{"formula": "tetragonal polymorph of Hf0.75Zr0.25O2 (P42/nmc) with germanium replacing 3.12% of the host cations", "case": "σ = 0, single SQS configuration, Hf23Zr8GeO64", "xc": "r²SCAN+rVV10", "mean atomic charge of Ge from Bader analysis [e]": 2.49, "mean atomic charge of Hf from Bader analysis [e]": 2.74, "mean atomic charge of Zr from Bader analysis [e]": 2.70, "mean atomic charge of O from Bader analysis [e]": -1.36}
{"formula": "wurtzite ZnO(10-10) fluorinated to 11.9 F/nm²", "case": "surface Zn atom (bonded to 3 F and O, and to Cl of the adsorbate; 1.3 Å below the adsorbate-free surface's top heavy atom) beside reacted TaCl5 (split into Cl4Ta (on F, O and Zn) and Cl (on Zn)), adsorbed at a surface density of 0.75 × 10¹⁴ per cm²", "xc": "PBEsol ΔSCF on r²SCAN+rVV10 geometries", "remark": "its lab check passed, but had no case like this; the surface is metastable, as it has a lower form; its calibration, in a metal, may not carry over; other products may be lower", "Zn 2p3/2 BE (vs. E_vac of the adsorbate-free surface, one-point calibration to experiment) [eV]": 1028.23}
{"formula": "cubic boron arsenide", "case": "boron-site iridium", "xc": "DD-RSH-CAM", "remark": "unreliable, as a larger cell changes the relaxation energy greatly", "relaxation energy for electron capture in charge state +1 [eV]": 0.33, "avg. phonon energy (e⁻ capture at q = +1) [meV]": 32}
{"formula": "hydroxylated MgO(111), with 13.1 bridging OH per nm²", "case": "Cl atom (bonded to Si; accepting 2 H bonds from O; Cl-Si 2.25 Å) of intact adsorbed SiH2Cl2, coverage 1.09 per nm²", "xc": "r²SCAN+rVV10", "remark": "at best metastable, as a reacted form is lower; a bond of the surface opens", "shortest H-bond length H···A (accepted from O) [Å]": 2.21, "height above the topmost non-hydrogen atom of the adsorbate-free surface [Å]": 2.7}
{"formula": "ZnSe (zinc(II) selenide)", "case": "selenium-site arsenic, total magnetic moment 0 μB for q = +1 and 1 μB for q = 0", "xc": "r2SCAN", "remark": "one charge would lose its carrier to a band; this method missed its lab check", "E(+1/0) - E_VBM [eV]": -0.36, "E_CBM - E(+1/0) [eV]": 2.23}
{"formula": "aqueous cleavage of the Ge-H bond of Ge(GeH3)3-H (a cluster model of germanium) by HF with H3O⁺", "case": "microsolvated by 3 additional H2O, c(preassociated etchant) = 1 mol/L, direct path without an adduct", "xc": "PBE0-D3(BJ)/SMD//B3LYP-D4", "remark": "this method missed its lab check; ωB97M-V's barriers for Ge and SiGe are far above those from measured etch rates", "activation free energy at 25 °C (largest rise from the reactants or any earlier minimum) [kJ/mol]": 131.7, "base-10 logarithm of the per-bond Eyring rate in s⁻¹ at 25 °C and a pre-associated etchant concentration of 1 mol L⁻¹": -10.3}
{"formula": "gas-phase dissociative ionization e⁻ + S(NMe2)2 → S(NMe2) + NMe2⁺ (rearranged) + 2 e⁻", "xc": "r²SCAN-D4//ωB97X-D3(BJ)", "remark": "not checked against measurements", "thermodynamic energy threshold E_thr at 0 K [eV]": 7.77}
{"formula": "an O vacancy with added F near the interface of amorphous SiO2 on β-Ga2O3(-201)", "case": "1.0 Å into the β-Ga2O3 from interface 1", "xc": "HISS", "remark": "one site in one model; not checked against measurements", "passivation reaction energy (negative if exothermic) exchanging atoms with F2 molecules (Fermi level at mid-gap of β-Ga2O3) [eV]": -4.30, "passivation reaction energy (negative if exothermic) from HF, releasing 1/2 H2 (Fermi level at mid-gap of β-Ga2O3) [eV]": -1.26}
{"formula": "outdiffusion of atomic nitrogen at the silicon/titanium-terminated TiSi(210) surface", "case": "axes b < c < a, the most weakly bound atom of an adsorbed layer of 10.3 N atoms/nm² (10 per cell), with the others left on the surface, from its most stable site up to 2.15 Å deep to that on the surface", "xc": "r²SCAN+rVV10 + harmonic transition-state theory on rescaled rev-vdW-DF2 geometries and vibrations", "remark": "not checked against measurements; the layer reconstructs the surface, and other reconstructions may be lower", "decadic logarithm of the 200 °C rate coefficient in s⁻¹": -8.4, "decadic logarithm of the 300 °C rate coefficient in s⁻¹": -4.6, "decadic logarithm of the 400 °C rate coefficient in s⁻¹": -2.0}
{"formula": "BN", "sg": "F-43m", "case": "Mn on B's site, charge 0, spin 2, about D2d symmetry, nucleus: B with 4 N at 1.55 to 1.57 Å, 4.44 Å from the atom with the most spin, mean of 12 alike", "xc": "HSE06", "remark": "the ground state is unsure; in a test radical the isotropic part was over 25% off the all-electron value", "A(¹¹B) principal value (smallest in magnitude) [MHz]": -0.23, "principal ¹¹B hyperfine coupling constant with the second-largest absolute value [MHz]": -0.28, "¹¹B hyperfine tensor eigenvalue of largest magnitude [MHz]": 0.58, "core-polarization contribution to the ¹¹B isotropic hyperfine coupling constant [MHz]": 0.00}
{"formula": "interstitial sulfur impurity just beneath the (100) face of copper", "case": "energetically most favourable site 2.15–4.3 Å into the slab, at 1.7 S atoms per square nanometre", "xc": "BEEF-vdW on rescaled rev-vdW-DF2 geometries", "remark": "the same calculation in rev-vdW-DF2 missed its lab check on pure metals", "sulfur absorption energy from H2S gas with release of H2 gas (positive = endothermic) [eV]": 2.25, "ΔE relative to on-surface S [eV]": 3.83}
{"formula": "SnSSe (S-Sn-Se from the bottom) on ZrSe2 bilayer in AbC BcA stacking", "case": "registry given bottom first, anions in caps, strained to a shared lattice constant a", "xc": "HSE06 on r²SCAN+rVV10 geometries", "remark": "not checked against measurements", "theoretical band gap E_g [eV]": 0.88}
{"formula": "monoclinic gallia", "case": "oxygen-site carbon complexed with an oxygen monovacancy, O sites: CN = 4 to Ga, d_avg = 2.01 Å, and CN = 3 to Ga, d_avg = 1.87 Å, M = 0 μB (q = +2), 1 μB (q = +1), metastable at q = +1", "xc": "r2SCAN", "remark": "one charge is never the lowest (negative U); one vibration describes it poorly; such values missed their lab check", "Huang–Rhys factor in charge state +2, starting from the geometry of charge state +1": 57, "accepting-mode phonon energy ħΩ for charge state +2, along the +2/+1 configuration coordinate [meV]": 33, "accepting-mode phonon energy ħΩ for charge state +1, along the +2/+1 configuration coordinate [meV]": 21}
{"formula": "AlN (0001) face with adsorbed fluorine (F/top-layer Al atomic ratio = 0.75)", "case": "surface Al atom (bonded to 3 N, and to Cl of the adsorbate; 1.9 Å below the adsorbate-free surface's top heavy atom) beside reacted SiH2Cl2 (split into ClH2Si (on Al and F) and Cl (on Al)), adsorbed at a surface density of 1.00 × 10¹⁴ per cm²", "xc": "r²SCAN ΔSCF on r²SCAN+rVV10 geometries", "remark": "its lab check passed, but had no case like this; the slab has an unscreened polarization field; other products may be lower", "Al 2p3/2 XPS shift due to final-state effects, measured from the substrate's own peak [eV]": 0.10}
{"formula": "Au on Si's site with added H near the interface of SiO2 on Si0.75Ge0.25(001) strained to Si", "case": "distance from interface 1 into the Si0.75Ge0.25: 3.6 Å", "xc": "TASK", "remark": "one site in one model; one charge is only metastable; not checked against measurements", "Fermi level position above the Si0.75Ge0.25 VBM where the stable charge state changes between +1 and 0 [eV]": -0.35}
{"formula": "the reaction Ti(N(CH3)2)3(Cp)* → Ti(N(CH3)2)3* + (Cp)* on Si-terminated C54-TiSi2(111) precovered with 13.2 H per nm²", "case": "1.82 nm² cell", "xc": "r²SCAN+rVV10//rev-vdW-DF2", "remark": "the same calculation in rev-vdW-DF2 missed its lab check on clean surfaces' barriers; the surface itself rearranges; counts from the reactant's rearranged layer; the top may be too high, as its layer is in a higher form than the reactant's; the search may have missed a lower arrangement of the layer; may include a further rebuilding of the surface", "transition-state energy referenced to the vapour-phase reactant [eV]": 0.73}
{"formula": "the reaction WO(C2H5)Cl3* → WO(C2H4)Cl3* + H* on W(110)", "xc": "harmonic transition-state theory on rev-vdW-DF2", "remark": "this method missed its lab check on barriers", "log10 of the reverse rate constant in s⁻¹ at 300 °C, per site at unit coverages": -1.0}
{"formula": "amorphous In-Zn-O with In:Zn = 1:2", "case": "O atom (bonded to 1 In and 3 Zn; 2.73 Å from the defect) at interstitial H (charge -1; as H on metal; nearest metals Zn at 1.9 Å, In at 1.9 Å, Zn at 1.9 Å, Zn at 3.2 Å and Zn at 3.2 Å)", "xc": "r2SCAN", "remark": "such values missed their lab check; a learned potential made the glass; usually not the lowest form at this charge; includes a lasting rearrangement of the glass", "¹⁷O quadrupolar coupling constant C_Q [MHz]": 3.90, "asymmetry parameter η of the electric field gradient tensor": 0.46}
{"formula": "β-Si3N4(0001) (NH2: 6.0/nm², NH: 6.0/nm²)", "case": "reaction N-Ti(NMe2)3* + N2H4 → N-Ti(NMe2)2(NHNH2)* + HNMe2 (co-reactant's ligand exchange; following N-H* + Ti(NMe2)4 → N-Ti(NMe2)3* + HNMe2; the grafted Ti is bonded to one NH of the surface), periodic cell with a 1.50 nm² cross section", "xc": "HSE06-D3(BJ)//r²SCAN+rVV10", "vacuum-aligned lowest empty level of the slab after reaction and purge of any gaseous product [eV]": -0.94}
{"formula": "gas-phase dissociation Zr(NMe2)3(OSiH3)⁻ → Zr(NMe2)2(OSiH3) + NMe2⁻", "xc": "ωB97M-V//ωB97X-D3(BJ)", "remark": "not checked against measurements; the ion is at best metastable", "dissociation energy D_0 [eV]": 3.02}
{"formula": "amorphous In-Ga-Zn oxide (In:Ga:Zn = 10:1:1)", "case": "In atom (bonded to 6 O at 2.12 to 2.27 Å), defect-free, quenched sample 7", "xc": "HSE06 on r²SCAN geometries", "remark": "such values missed their lab check, which had only other elements; a learned potential made the glass", "¹¹⁵In C_Q [MHz]": -177}
{"formula": "hydroxylated monoclinic ZrO2(001) surface bearing 7.5 bridging OH/nm², after 3.7 OH/nm² were substituted by Br", "case": "reaction OH(surface) + 1/2 Br2(g) → Br(surface) + 1/2 O2(g) + 1/2 H2(g), lateral cell area of 1.07 nm²", "xc": "r²SCAN+rVV10", "remark": "not checked against measurements", "average ΔE of reaction over the coverage range from zero to the present coverage [eV]": 1.93}
{"formula": "α-aluminium oxide", "case": "aluminum-site carbon complexed with aluminum-site germanium, charge +1, spin 1/2, about C3 symmetry, nucleus: Al with 6 O at 1.84 to 1.97 Å, 2.84 Å from the atom with the most spin, mean of 3 alike", "xc": "PBEsol on HSE06 geometries", "remark": "the isotropic part lacks core polarization", "²⁷Al isotropic hyperfine coupling constant [MHz]": 2.86, "²⁷Al dipolar hyperfine coupling b (A_∥ = a_iso + 2b) [MHz]": 0.96}
{"formula": "Si dangling bond bonded to two Si atoms and one Ge atom near the SiO2/strained Si0.5Ge0.5(001) interface, Si0.5Ge0.5 at the in-plane lattice constant of Si", "case": "0.8 Å into the Si0.5Ge0.5 from interface 2, total charge 0, reaction: Si• + HCl → Si-Cl + H", "xc": "r2SCAN", "remark": "one path at one site in one model; the released atom ends up bonded, not free; not checked against measurements", "energy difference between final and initial states, E_f − E_i [eV]": -0.99}